[r²SCAN] Au₂Ba₅Rh (Pbam), neutral Rh vacancy, 32-atom supercell, referenced to the pure elements: E_f = 1.02 eV
[LDA] B₂La₂N₂NiRh (P-4m2), neutral N vacancy, 32-atom supercell, referenced to the pure elements (remark: doubtful: it includes the strain energy of another functional's geometry): E_f = 3.64 eV
[optPBE-vdW] MnFe5CoNi (Immm), neutral Ni-on-Co antisite, 32-atom cell, from the pure elements (remark: doubtful: it includes the strain energy of another functional's geometry): E_f = 0.28 eV
[PBEsol] La5Ag2In (I4/mcm), neutral Ag-on-La antisite (14-fold site), 32-atom cell, from the pure elements: E_f = 0.02 eV
[HSE06] Al₃Ga₂N₂P₃ (P1), neutral P vacancy (site 1 of 3), 30-atom supercell, referenced to the pure elements (remark: doubtful: it includes the strain energy of another functional's geometry): E_f = 3.26 eV
[PBEsol] F₂HLi (P6₃/mmc), neutral F vacancy, 32-atom supercell, referenced to the pure elements: E_f = 6.49 eV
[SevenNet-0 (machine-learned potential)] Cu₅O₈Zn (F-43m), neutral Zn on the Cu site (4-fold site), 28-atom supercell, referenced to the pure elements: E_f = -1.62 eV
[PET-MAD-S 1.6 (machine-learned potential)] PtSeTe (P2₁/m), neutral Se on the Pt site, 24-atom supercell, referenced to the pure elements (remark: doubtful: it relaxed to a cell whose proportions differ from the given one's by over 8%): E_f = 2.05 eV